1. gaseous Co(CO)(NO)(thf)⁺, doublet, cation of: carbonyl(nitrosyl)(tetrahydrofuran)cobalt: ωB97X-D3(BJ) distance from central Co to ligand C 1.947 angstrom, internuclear separation R(Co–N) 1.797 angstrom, distance from central Co to ligand O 1.948 angstrom, carbon–cobalt–nitrogen angle 103 °, carbon–cobalt–oxygen angle 133 °, nitrogen–cobalt–oxygen angle 124 °
2. ligand-exchange pathway from CoCl2 + Al(C2H5)3 to Co(C2H5)Cl + Al(C2H5)2Cl in the gas phase: ωB97X-D3(BJ) r_Co–C (new bond in product 1) 1.95 angstrom, MBO of the newly formed Co–C bond in product 1 1.02, Hirshfeld charge of Co in the first product 0.49 e, Al-Cl distance (new bond, second product) 2.11 angstrom, Mayer bond order of the second product's new aluminum–chlorine bond 1.14, Hirshfeld charge on Al in the second product 0.56 e
3. transition structure for formation of CoCl(CO)3 and Ti(CH2CHCH2)Cl3 via gas-phase ligand exchange of Co(CH2CHCH2)(CO)3 with TiCl4, step 1 of 2 along the singlet reaction coordinate: ωB97X-D3(BJ) length of the Co–C bond that is cleaved in the reaction 2.01 angstrom, Co-C MBO (bond broken on reaction) 0.92, length of the Ti–Cl bond that is cleaved in the reaction 2.17 angstrom, Ti-Cl MBO (bond broken on reaction) 1.12, cobalt–chlorine distance for the bond that the reaction forms 3.23 angstrom, Co-Cl Mayer bond order (bond formed by the reaction) 0.05